{"compound": "TiWB4", "space_group": "Immm", "method": "DFT-r2SCAN", "shortest B–B bond length [Å]": 1.75, "closest Ti–B contact distance [Å]": 2.36, "closest W–B contact distance [Å]": 2.37}
{"compound": "MoFe₆Al₅", "space_group": "Immm", "method": "DFT-r2SCAN", "closest Fe–Al contact distance [Å]": 2.51, "closest Mo–Fe contact distance [Å]": 2.56}
{"compound": "LaAgIn₃", "space_group": "I4mm", "method": "DFT-r2SCAN", "closest Ag–In contact distance [Å]": 2.64, "closest La–In contact distance [Å]": 3.45}
{"compound": "RhF3", "space_group": "Fd-3m", "method": "DFT-r2SCAN", "closest Rh–F contact distance [Å]": 1.98}
{"compound": "K₃FeTe₂O₉", "space_group": "P3̄m1", "method": "r²SCAN+U", "closest Te–O contact distance [Å]": 1.88, "closest Fe–O contact distance [Å]": 2.03, "closest K–O contact distance [Å]": 2.76}
{"compound": "Ba3MgNp2O9", "space_group": "P-3m1", "method": "DFT-r2SCAN", "closest Np–O contact distance [Å]": 2.08, "closest Mg–O contact distance [Å]": 2.13, "closest Ba–O contact distance [Å]": 2.93}
{"compound": "RbSrNbSe4", "space_group": "P21/m", "method": "r²SCAN+rVV10", "closest Nb–Se contact distance [Å]": 2.39, "closest Sr–Se contact distance [Å]": 3.16, "closest Rb–Se contact distance [Å]": 3.44}
{"compound": "Zr₃Al₅", "space_group": "Pmmm", "method": "DFT-r2SCAN", "closest Zr–Al contact distance [Å]": 2.82, "shortest Al–Al bond length [Å]": 2.92}
{"compound": "Ni2PdPt9", "space_group": "P4/mmm", "method": "DFT-r2SCAN", "closest Ni–Pt contact distance [Å]": 2.70, "shortest Pt–Pt bond length [Å]": 2.72, "closest Pd–Pt contact distance [Å]": 2.75}
{"compound": "Rb₃LaCe₂Te₆", "space_group": "C2/m", "method": "r²SCAN+rVV10", "closest Ce–Te contact distance [Å]": 3.22, "closest La–Te contact distance [Å]": 3.24, "closest Rb–Te contact distance [Å]": 3.64}
{"compound": "Cs₂NaPa₃S₈", "space_group": "R3m", "method": "r²SCAN+rVV10", "closest Pa–S contact distance [Å]": 2.68, "closest Na–S contact distance [Å]": 2.82, "closest Cs–S contact distance [Å]": 3.32}
{"compound": "C₇H₁₇Cl₃NOTa", "space_group": "P1̄", "method": "r²SCAN+rVV10", "closest H–C contact distance [Å]": 1.09, "closest C–O contact distance [Å]": 1.43, "closest N–C contact distance [Å]": 1.48, "closest Ta–O contact distance [Å]": 1.83, "closest Ta–Cl contact distance [Å]": 2.36}
{"compound": "BaAu₃As", "space_group": "I4mm", "method": "DFT-r2SCAN", "closest Au–As contact distance [Å]": 2.58, "closest Ba–Au contact distance [Å]": 3.50}
{"compound": "SbOF₃", "space_group": "P4₂/mnm", "method": "r²SCAN+rVV10", "closest Sb–F contact distance [Å]": 1.86, "closest Sb–O contact distance [Å]": 1.88}
{"compound": "Ni2ZnGa4", "space_group": "R-3m", "method": "DFT-r2SCAN", "closest Ni–Ga contact distance [Å]": 2.39, "closest Ni–Zn contact distance [Å]": 2.40}
{"compound": "CsSrMnS4", "space_group": "P21/m", "method": "r²SCAN+rVV10", "closest Mn–S contact distance [Å]": 2.08, "closest Sr–S contact distance [Å]": 3.00, "closest Cs–S contact distance [Å]": 3.47}
{"compound": "CsAg₂Sc₃Se₆", "space_group": "C2/m", "method": "r²SCAN+rVV10", "closest Ag–Se contact distance [Å]": 2.58, "closest Sc–Se contact distance [Å]": 2.66, "closest Cs–Se contact distance [Å]": 3.73}
{"compound": "KPu₂Br₅", "space_group": "Immm", "method": "r²SCAN+rVV10", "closest Pu–Br contact distance [Å]": 2.91, "closest K–Br contact distance [Å]": 3.45}
{"compound": "BaPtBi₂", "space_group": "Cmmm", "method": "r²SCAN+rVV10", "closest Pt–Bi contact distance [Å]": 2.77, "closest Ba–Pt contact distance [Å]": 3.14}
{"compound": "K2CuSnCl5", "space_group": "Cmc21", "method": "r²SCAN+rVV10", "closest Cu–Cl contact distance [Å]": 2.24, "closest Sn–Cl contact distance [Å]": 2.60, "closest K–Cl contact distance [Å]": 3.06}
{"compound": "PrRu2Al10", "space_group": "Cmcm", "method": "DFT-r2SCAN", "closest Ru–Al contact distance [Å]": 2.57, "shortest Al–Al bond length [Å]": 2.62, "closest Pr–Al contact distance [Å]": 3.18}
{"compound": "InHfNbO₆", "space_group": "P3̄1c", "method": "DFT-r2SCAN", "closest Nb–O contact distance [Å]": 1.99, "closest Hf–O contact distance [Å]": 2.08, "closest In–O contact distance [Å]": 2.21}
{"compound": "CsAlThS4", "space_group": "P21/m", "method": "r²SCAN+rVV10", "closest Al–S contact distance [Å]": 2.21, "closest Th–S contact distance [Å]": 2.79, "closest Cs–S contact distance [Å]": 3.40}
{"compound": "K2GeTe3O12", "space_group": "R-3m", "method": "DFT-r2SCAN", "closest Te–O contact distance [Å]": 1.87, "closest Ge–O contact distance [Å]": 1.88, "closest K–O contact distance [Å]": 2.96}